Formula, System, Theory, Remark, Result
Al(CH3CH(CH2)CH3)3 adsorbed on Al/Ni-terminated NiAl(110) precovered with 2.4 Me-amd per nm², "1.64 nm² cell, Me-amd: N,N'-dimethylacetamidinate", rev-vdW-DF2, it may split as it lands, d_max(Al-C) within the adsorbate 1.99 Å; d_max(C-C) within the adsorbate 1.54 Å
Al(CH3)3 at Al-terminated TiAl(110) (γ phase) precovered by 17.5 F per nm², 1.37 nm² surface supercell, rev-vdW-DF2, the surface itself rearranges; an adsorbed state may be short-lived; the layer has a lower arrangement that the search missed; the search may have missed a lower arrangement of the layer; may include a further rebuilding of the surface, d_max(Al-C) within the adsorbate 2.00 Å